Computed values

When LiHg2Cl5 in P1 is calculated with r2SCAN+rVV10, the Hg–Cl nearest-neighbor distance is 2.30 angstrom and the Li–Cl nearest-neighbor distance is 2.49 angstrom. When AlPt2La in Pnma is calculated with DFT-r2SCAN, the Pt–Al nearest-neighbor distance is 2.49 angstrom and the La–Pt nearest-neighbor distance is 3.06 angstrom.